Within r2SCAN, Fe₆Ge₄Si₂Ti (space group No. 191) (uniaxially strained by +3% along [11̄00]) (remark: doubtful: the run may have ended in a false, metastable or unconverged electronic or spin state) is found to have a density of states within about 0.4 eV of the Fermi energy of 0.531 states/eV per atom and a highest spin magnetic moment among all atomic sites of 2.451 Bohr magnetons.
Within vdW-DF, C6H4F8N2O6 (space group P-1) (remark: doubtful: it includes the strain energy of another functional's geometry) is found to have an E_form of -0.76 eV/atom.
Within PET-OMAD-S (machine-learned potential), Hf₃PdSb₂Zr₃ (space group No. 189) ((0001) plane strained biaxially by +1.5%) is found to have an E_strained − E_unstrained of 5.015 meV/atom and a mean in-plane normal stress in the tension-positive convention of 2.499 GPa.
Within LDA, CFN (space group Imm2) (remark: doubtful) is found to have a cell volume per atom of 14.1 A^3/atom.
Within r2SCAN-L, Ru₆Ti₅W (space group No. 65) (remark: doubtful: it includes the strain energy of another functional's geometry) is found to have an E_form of -0.60 eV/atom.
Within GW (G0W0@HSE06), Bi₂BrClO₈Sb₄ (space group No. 139) (lattice fixed to that of In₂Sb₄O₈BrCl) is found to have a calculated bandgap energy of 2.01 eV.
Cu₂Ti₂VZr₃ (space group No. 5) was studied in r2SCAN, where its density of states within about 0.2 eV of the Fermi energy equals 0.891 states/eV per atom, its degree of spin polarisation around E_F equals -17.40 % and its highest spin magnetic moment among all atomic sites equals 2.012 Bohr magnetons.
Within r2SCAN, AuFePd₃ (space group No. 63) is found to have a net magnetization of 0.84 Bohr magnetons per atom.